{"formula": "Fe2CoPt2Ru3", "sg": "Pmm2", "xc": "PET-OMat-S (machine-learned potential)", "lowest q = 0 optical phonon frequency ν_opt (minus sign if imaginary) [cm^-1]": 93.95}
{"formula": "In₆P₅As", "sg": "P3m1", "xc": "GFN1-xTB (tight binding)", "lowest q = 0 optical phonon frequency ν_opt (minus sign if imaginary) [cm^-1]": 24.95}
{"formula": "MgGeN₂", "sg": "R3̄m", "case": "+2% (0001) biaxial strain", "xc": "MACE-MPA-0+D3(BJ) (machine-learned potential)", "lowest q = 0 optical phonon frequency ν_opt (minus sign if imaginary) [cm^-1]": 183.3}
{"formula": "delta-SnAu", "sg": "P6₃/mmc", "xc": "CHGNet 0.3.0 (machine-learned potential)", "lowest q = 0 optical phonon frequency ν_opt (minus sign if imaginary) [cm^-1]": 13.42}
{"formula": "anatase (TiO₂)", "case": "+2.4% [001] uniaxial strain", "xc": "Buckingham (force field)", "lowest q = 0 optical phonon frequency ν_opt (minus sign if imaginary) [cm^-1]": 220.8}
{"formula": "PtIrTa₅Nb", "sg": "Pmm2", "xc": "PET-OMat-S (machine-learned potential)", "lowest q = 0 optical phonon frequency ν_opt (minus sign if imaginary) [cm^-1]": 82.35}
{"formula": "Pb₂RbPBr₂", "sg": "P6̄m2", "case": "+2% (0001) biaxial strain", "xc": "RPBE", "lowest q = 0 optical phonon frequency ν_opt (minus sign if imaginary) [cm^-1]": 22.07}
{"formula": "AgLaO₂", "sg": "R3̄m", "case": "+2% [0001] uniaxial strain", "xc": "PBEsol", "lowest q = 0 optical phonon frequency ν_opt (minus sign if imaginary) [cm^-1]": 86.53}
{"formula": "GaInPSb", "sg": "P3m1", "xc": "PET-MAD-S 1.6 (machine-learned potential)", "lowest q = 0 optical phonon frequency ν_opt (minus sign if imaginary) [cm^-1]": 45.41}
{"formula": "orthorhombic PtSi", "sg": "Pnma", "case": "+2% (001) biaxial strain", "xc": "PET-OMAD-S (machine-learned potential)", "lowest q = 0 optical phonon frequency ν_opt (minus sign if imaginary) [cm^-1]": -33.61}
{"formula": "Sn₃Ti₂O₁₀", "sg": "P4̄2₁m", "xc": "MACE-MPA-0 (machine-learned potential)", "lowest q = 0 optical phonon frequency ν_opt (minus sign if imaginary) [cm^-1]": -100.8}
{"formula": "tetragonal CaO₂", "sg": "I4/mmm", "xc": "MACE-MPA-0 (machine-learned potential)", "lowest q = 0 optical phonon frequency ν_opt (minus sign if imaginary) [cm^-1]": 96.20}
{"formula": "Sc₂YN₃", "sg": "C2/m", "xc": "PET-OMat-S (machine-learned potential)", "lowest q = 0 optical phonon frequency ν_opt (minus sign if imaginary) [cm^-1]": 136.7}
{"formula": "β-LiAl", "sg": "Fd-3m", "xc": "LDA", "lowest q = 0 optical phonon frequency ν_opt (minus sign if imaginary) [cm^-1]": 287.1}
{"formula": "Ti₂SrPbO₆", "sg": "P4mm", "xc": "r2SCAN", "lowest q = 0 optical phonon frequency ν_opt (minus sign if imaginary) [cm^-1]": -71.26}
{"formula": "Al4As3Sb", "sg": "R3m", "case": "-1% biaxial strain in the (0001) plane", "xc": "PET-OMAD-S (machine-learned potential)", "lowest q = 0 optical phonon frequency ν_opt (minus sign if imaginary) [cm^-1]": 46.04}